Calculated properties

formula; symmetry; functional; energy of formation [eV per atom]; experimental value
Sr2Ag3Ga; Fmmm; DFT-r2SCAN; -0.31; -
ZrTi2C2; R-3m; DFT-r2SCAN; -0.80; -
Ag2PuBr8; C2/m; r²SCAN+rVV10; -0.83; -
Na2RuCl6; P21/c; DFT-r2SCAN; -1.36; -
SrNi2Zn3; Cmcm; DFT-r2SCAN; -0.27; -
LaMgSn6; P4/mmm; DFT-r2SCAN; -0.22; -
LiCd2GaSe4; I-4; r²SCAN+rVV10; -0.88; -
Co(H2SeO3)2Cl2·2H2O; P21/c; r²SCAN+U+rVV10; -1.02; -
Pd6In5Sn; Cmmm; DFT-r2SCAN; -0.53; -
BaTbAgTe3; Cmcm; r²SCAN+rVV10; -1.50; -
Cu2AlSe2S; Cc; DFT-r2SCAN; -0.63; -
PdAu7; Fm-3m; DFT-r2SCAN; -0.05; -
ScAu2Ga; P63/mmc; DFT-r2SCAN; -0.66; -
BaLa3(BO3)4; R32; DFT-r2SCAN; -3.07; -
In3Sn; Fm-3m; DFT-r2SCAN; 0.07; -
Sc10C3Sb4; I4/mmm; DFT-r2SCAN; -0.94; -
Hf2VAuC; P4/mmm; DFT-r2SCAN; -0.63; -
SrUMoO6; C2/c; r²SCAN+U; -2.88; -
MnIrO4; Pnc2; r²SCAN+U; -1.38; -
CaNiF4; C2/c; r²SCAN+U; -3.22; -
LaPdZn2In; Imm2; DFT-r2SCAN; -0.56; -
Ni2Al; Pnma; DFT-r2SCAN; -0.43; -
NaMgZn2F8; C2/m; DFT-r2SCAN; -2.73; -
Ti6NiPd5; C2/m; DFT-r2SCAN; -0.50; -
Y2V2O7; P-1; r²SCAN+U; -3.17; -
C10H6N2S2; C2/c; r²SCAN+rVV10; 0.09; -
Mg2InSn2; P4/mbm; DFT-r2SCAN; -0.07; -
GdCo2Si2; I4/mmm; DFT-r2SCAN; -0.73; -
MgAtBr; C2/m; r²SCAN+rVV10; -1.32; -
Sc9MgHf2; P4/mmm; DFT-r2SCAN; 0.08; -
Cu3Si; I4/mmm; DFT-r2SCAN; -0.04; Cu3Si (phase not stated): formation enthalpy = -13.6 kJ/mol
La4YP5; I4/m; r²SCAN+rVV10; -1.81; -